| compound | symmetry | case | theory | remark | energy of the true interstitial above the lowest form, where it takes a host atom's site [eV] |
|---|---|---|---|---|---|
| Pd2Si (palladium silicide) | P-62m | Pt hopping between interstitial positions | RPBE on r2SCAN geometries | not checked against measurements | 0.07 |
| WN (tungsten mononitride) | Pm-3m | Os hopping between interstitial positions | PBEsol on r2SCAN geometries | not checked against measurements; a lower, disordered structure isn't counted | 0.49 |